1. Mg4Sc4CoNi (space group Cmmm): PBEsol+SOC (remark: doubtful: it includes the strain energy of another functional's geometry) E_mix (ref. Mg2Sc2Co and Mg2Sc2Ni, both I4/mmm) 3.661 meV per atom